Computed values

- Ca3NiReSe7 in I4mm, at 1.5 GPa: PBE density of states within about 0.4 eV of the Fermi level 0.554 states/eV per atom
- WC-type NbN: PW91 formation energy -1.20 eV per atom; vs expt.: NbN (phase not stated): formation enthalpy = -237.7 kJ/mol (298 K)